Calculated properties

HSE06 (partly with r2SCAN force constants) + T-matrix and Boltzmann transport predicts that the point defect Co_Si in 3C-carborundum (charge +1, no free-carrier scattering, 1e20 defects/cm³) (remark: the same calculation in r2SCAN missed its lab check on dopants that give free carriers; the defect's scattering is probably a little low; from a small supercell, whose images affect the defect strongly) has a mean defect-induced phonon scattering rate at 2 THz of 0.13 ns⁻¹, a mean defect-induced phonon scattering rate at 3 THz of 0.77 ns⁻¹, a mean defect-induced phonon scattering rate at 4 THz of 3.3 ns⁻¹, a mean defect-induced phonon scattering rate at 6 THz of 82 ns⁻¹, a mean defect-induced phonon scattering rate at 8 THz of 120 ns⁻¹ and a mean defect-induced phonon scattering rate at 12 THz of 70 ns⁻¹.